Simulation summary

SevenNet-0 (machine-learned potential) predicts that MgHgO2 [R-3m] (-1.2% uniaxial strain along [0001]) has an elastic strain energy of 2.327 meV atom⁻¹ and a tension-positive uniaxial stress of -4.413 GPa.
PET-OMAD-S (machine-learned potential) predicts that In₂S₃ [R3̄c, no. 167] (+4.5% [0001]/[11̄00] shear strain) has an elastic strain energy of 2.780 meV atom⁻¹ and a shear stress of 0.908 GPa.